Calculated properties

Q: What does HSE06 give for the N–vacancy complex (N_O–V_O) in hexagonal GeO2 (remark: N_O–v_O(+1) has rearranged away from the named sites)?
A: The E_bind (positive means attraction) for Fermi level in the middle of the gap is 1.91 eV.

Task: estimate the r²SCAN result for the C–vacancy complex (C_Si–V_Si) in β-Si3N4 (remark: the host may rearrange around C_Si–v_Si(-2); C_Si–v_Si can rearrange into a lower defect).
Answer: metastable E(3-/2-) - E_VBM 2.66 eV

Q: What does r2SCAN with HSE06 band edges give for interstitial As in CaZn2As2 (P-3m1)?
A: The N_unpaired (q = 0) is 1 and the N_unpaired (q = -1) is 0.00.

Task: estimate the r²SCAN result for the (011) surface of Dy2CuGe6 (Amm2) (ending in Ge over Ge and Cu and, on the other side, ending in Ge over Dy, Ge and Ge).
Answer: average surface energy of the two slab faces 0.89 J m-2 and average isotropic surface stress (positive = tensile) 1.2 N/m

Q: What does r2SCAN with HSE06 band edges give for Mg incorporated on the Al sublattice in monoclinic Ca3Al2P4 (No. 15) (in the growth regime where the defect forms most readily)?
A: The formation energy with the Fermi level at midgap is 0.23 eV.

Q: What does r²SCAN give for a (100) slab of cubic Ni2AlO4 (No. 227) (top layer Ni2O4, then Al and, on the other side, top layer Al, then Ni2O4)?
A: The average surface energy of the two slab faces is 1.25 J m-2 and the average isotropic surface stress (positive = tensile) is -0.2 N/m.

Task: estimate the r2SCAN+rVV10 result for monoclinic HfSnSe3 (No. 11).
Answer: Hf–Se nearest-neighbor distance 2.63 Å and Sn–Se nearest-neighbor distance 2.73 Å

Task: estimate the RPA+ on HSE06's orbitals result for Ag diffusing interstitially in tetragonal SnO (singly positive) (remark: this method missed its lab check).
Answer: energy barrier for diffusion within the (0 0 1) plane 0.36 eV

Task: estimate the r²SCAN result for a neutral vacancy on the Ga sublattice in cubic Hf6Pd7Ga16 (No. 225) (32f position, fractional coordinates 0.12, 0.12, 0.12, gallium-rich environment) (remark: ends as Pd on Ga's site beside a vacancy of Pd).
Answer: E_form 0.03 eV

Task: estimate the r²SCAN result for the (111) surface of Co23B6 (Fm-3m) (ending in 3 Co over 3 Co and 3 B).
Answer: vacuum work function 4.53 eV

Task: estimate the r²SCAN result for a (010) slab of H-type La2Si2O7 (top layer a half layer of O, then O).
Answer: ESS − EV (filled surface states) 0.55 eV, energy separation of unfilled surface states below the conduction-band bottom 0.11 eV and mean in-plane tensile surface stress 1.2 N/m

Q: What does HSE06 give for the P–W complex (P_S–W_Mo) in 2H-MoS2 (No. 194)?
A: The E_bind (positive means attraction) for Fermi level at the valence band maximum is -0.04 eV, the E_bind (positive means attraction) for Fermi level in the middle of the gap is -0.04 eV, the E_bind (positive means attraction) for Fermi level at the conduction band minimum is -0.04 eV and the E_bind (positive means attraction) for neutral pair from neutral constituents is -0.04 eV.

Q: What does HSE06 give for a (010) slab of monoclinic Sr2Ni(PO4)2 (No. 14) (top layer Sr, then O, from the bulk band edges)?
A: The valence band maximum below the vacuum level is 6.29 eV.

Q: What does r²SCAN give for a (100) slab of orthorhombic Bi2O2S (No. 58) (top layer O, then Bi and S)?
A: The surface formation energy is 0.56 J m-2.

Task: estimate the HSE06 result for Cl incorporated on the O sublattice in B-Nb2O5 (No. 15) (crystallographic site 8f, atomic coordinates (0.11, 0.45, 0.97)) (remark: further charges may be stable).
Answer: photoluminescence linewidth at 300 K for recombination of a valence-band hole with the defect in charge state 0 0.60 eV

Task: estimate the r²SCAN result for a (10-10) slab of hexagonal Y3Mg3Ir2Pt (No. 189) (top layer Y, then Ir).
Answer: surface formation energy 1.27 J m-2